{"compound": "Hf substitutional at the Se site of freestanding single-layer 2H-MoSe2", "method": "rev-vdW-DF2", "stable charge state at midgap Fermi level [e]": 0.00}